First-principles data

[DFT-r2SCAN] low-density non-crystalline InGaZnO4 (mass density 5.53 g/cm³), Ga atom (bonded to 4 O; 3.13 Å from the defect) at interstitial H (charge -1; as a hydroxyl; nearest metals In at 2.6 Å, In at 2.7 Å, In at 2.9 Å, Ga at 3.1 Å and In at 3.3 Å) (remark: not checked against measurements; a learned potential made the glass; metals trap two of the electrons, and in HSE06 such forms are almost never as stable as charge +1; without the cell's charged background, about 0.2 eV higher per unit of positive charge; with the core hole its sign may differ): initial-state Ga 1s core-level binding energy shift relative to the Ga average in the defect-free film = 0.05 eV, defect-induced initial-state shift in the Ga 1s binding energy of the same atom = 0.14 eV